Calculated properties

r2SCAN+rVV10 predicts that the etch step *Al + *OH + HCl(g) → *Al-Cl + H2O(g) (HCl turning OH into H2O) on AlN(0001) with 75% of the top-layer Al atoms terminated by OH and 25% by H₂O (1.00 nm² cell) (remark: one edge is a state of the slab's back; other bonds change too; the polar slab has an unscreened field; the surface is metastable, as it has a lower form) has a theoretical thin-slab band gap including surface states after the reaction step and removal of any gaseous product of 3.44 eV.
HSE06-D3(BJ)//r2SCAN+rVV10 gives the etch step (*Si)(*SiH)Si(OH)2 + HF(g) → (*Si)SiF(OH)2 + *SiH2 (HF breaking the Si-Si chain bond; once the site has reacted with 1 H2O) on H/Si(110) at a coverage of one H on every top-layer Si atom (1.25 nm² cell) (remark: its k-points omit Γ, so the gap may be too wide) a theoretical E_gap (thin slab, incl. surface states, before reaction) of 2.48 eV, a vacuum-aligned HOMO level of the starting slab of -5.43 eV, a vacuum-aligned LUMO level of the starting slab of -2.95 eV, a theoretical electronic gap of the thin slab model at the TS geometry, counting surface states of 2.43 eV and a theoretical electronic band gap of the product-adsorbed thin slab, with surface states included of 2.47 eV.